Calculated properties

- amorphous InGaZnO4, Zn atom (bonded to 3 O and 1 H; to 5 O without the defect; 1.77 Å from the defect) at an O vacancy holding one H (charge -1; as H on metal; the missing O was bonded to 1 In, 1 Ga and 2 Zn; nearest metals Zn at 1.9 Å, Zn at 2.1 Å, In at 2.7 Å, Ga at 2.7 Å and Zn at 3.1 Å): HSE06 on r2SCAN geometries (remark: such values missed their lab check; a learned potential made the glass; metals trap two of the electrons, and in HSE06 such forms are almost never as stable as charge +1) nuclear quadrupole coupling constant C_Q of ⁶⁷Zn -32.1 MHz